{"formula": "trigonal Ag2Cu5Al5", "sg": "#156", "xc": "PBEsol+D3(BJ)", "N(E) within ~0.4 eV of E_F [states/eV per atom]": 0.307}